Calculated properties

* α-Al2O3 in R-3c, Mg on Al's site next to Si on Al's site, charge 0, atom: Mg with 6 O at 1.93 to 2.11 Å, part of the defect: r2SCAN ground-state Bader charge of Mg 1.66 e
* α-quartz silicon dioxide, pair made of substitutional zirconium on the silicon site and substitutional magnesium on the silicon site (Zr_Si–Mg_Si), charge -2, atom: Mg with 4 O at 1.87 to 1.92 Å, part of the defect: r2SCAN ground-state Bader charge of Mg 1.66 e
* magnesia, pair made of substitutional nitrogen on the oxygen site and substitutional boron on the magnesium site (N_O–B_Mg), charge -2: r2SCAN 2-atom average of the Mg net atomic charge (Bader) at 2.2 Å from the defect center 1.66 e, 2-atom average of the Mg net atomic charge (Bader) at 2.3 Å from the defect center 1.66 e, Bader charge on a single Mg atom at 2.7 Å from the defect centre 1.66 e, 4-atom average of the O net atomic charge (Bader) at 2.8 Å from the defect center -1.63 e, Bader charge on a single Mg atom at 3.2 Å from the defect centre 1.67 e, 4-atom average of the O net atomic charge (Bader) at 3.5 Å from the defect center -1.67 e
* trigonal divanadium nitride in P-31m, magnesium diffusion by exchange with a vacancy, on V's site, paired with a vacancy of V: r2SCAN Bader charge of Mg in the lowest-energy configuration 1.63 e, m_Mg, lowest-energy state 0 μB, ground-state relaxation volume -0.4 Å³, shortest Mg–N interatomic distance in the most stable configuration 2.02 angstrom